Task: estimate the r²SCAN result for N diffusion along the Σ11 (113)[1-10] symmetric tilt grain boundary in fcc Au (remark: this method missed its lab check).
Answer: N interstitial migration barrier along [1-10] 0.67 eV and N interstitial migration barrier along [33-2] 0.78 eV